Calculated properties

Within r2SCAN molecular dynamics, a PKA on the Ge sublattice of ordered Si₀.₅Ge₀.₅ (space group F-43m, No. 216) (17.2 eV PKA bonded to 4 Si, 144-atom supercell, 0 K, recoil along [-0.08 -1 -0.75], 33° from the direction to a bonded neighbor, impact parameter 0.6 Å relative to the Ge atom 3.9 Å ahead, single trajectory) is found to have a PKA displacement at t = 663.88 fs of 1.17 angstrom.
A PKA on the N sublattice of AlN (space group P6₃mc, No. 186) (wurtzite-type, 192-atom supercell at 0 K, one trajectory, recoil atom 4-fold coordinated by Al, launched with 29.7 eV along [-0.79 -0.21 1 -0.34], 40° from head-on with a bonding partner, Al atom 1.5 Å along the launch line and 1.2 Å off it) was studied in r2SCAN molecular dynamics, where its PKA displacement at t = 26.51 fs equals 2.74 angstrom, its PKA displacement at t = 38.72 fs equals 3.07 angstrom, its PKA displacement at t = 58.17 fs equals 3.38 angstrom, its PKA displacement at t = 86.35 fs equals 2.89 angstrom, its PKA displacement at t = 131.71 fs equals 2.18 angstrom and its PKA displacement at t = 196.92 fs equals 2.85 angstrom.